Calculated properties

[r²SCAN + SOC] Ni3Rh2 (Immm): magnetic anisotropy constant K = 2.91 MJ/m³, magnetocrystalline energy = 0.22 meV per magnetic atom, anisotropy field = 8.2 T, κ (magnetic hardness) = 2.15, upper limit of the energy product = 157 kJ/m³
[HSE06] monoclinic Ga2O3, V_O–V_O pair: metastable (3+/2+) charge transition level above the VBM = 1.40 eV, metastable (3+/2+) charge transition level below the CBM = 2.80 eV, metastable (2+/+) charge transition level above the VBM = 3.45 eV, metastable (2+/+) charge transition level below the CBM = 0.75 eV, metastable (+/0) charge transition level above the VBM = 2.43 eV, metastable (+/0) charge transition level below the CBM = 1.76 eV
[r2SCAN] Zr6CrSn2 (P-62m): asymptotic Curie temperature = -119 K
[r²SCAN + SOC] Y3BeCrS7 (P63): orbital contribution to the Cr magnetic moment with spins oriented along the c axis = -0.013 Bohr magnetons, m_orb(Cr) for M ∥ a = -0.013 Bohr magnetons
[r²SCAN shifted to the HSE06 gap] Ce3Li3PaS8 (R-3m): computed absorption edge offset above Eg = 0.11 eV, direct absorption edge (α = 10 μm⁻¹) = 1.63 eV, absorption coefficient at 589 nm from direct transitions = 3.3 per μm, ideal solar cell efficiency η (thickness L = 0.5 μm, direct absorption) = 28.4 %
[r2SCAN] CoK2O12Te3 (R-3m): tellurium 5p occupation number per atom = 1.3, occupied Te 5p band centre relative to the VBM = -6.40 eV, oxygen 2p occupation number per atom = 5.0, occupied O 2p band centre relative to the VBM = -3.16 eV
[r2SCAN] RbBO2 (R-3c), at 300 K: wavenumber below which vibrational modes carry 50% of the heat current = 42 cm⁻¹, wavenumber below which vibrational modes carry 90% of the heat current = 110 cm⁻¹
[r2SCAN] MoPt6Ag (P4/mmm): G = 87.0 GPa, modulus of elasticity in tension = 234 GPa, Poisson's ratio ν = 0.34, mass per unit volume = 18.5 g cm⁻³, bulk modulus under hydrostatic loading = 248 GPa, AU = 0.29